Calculations on Hg2LiMg [Fm-3m] with r2SCAN meta-GGA yield a resistivity at 300 K of a square wire 8 nm wide in r2SCAN of 17.3 μΩ cm.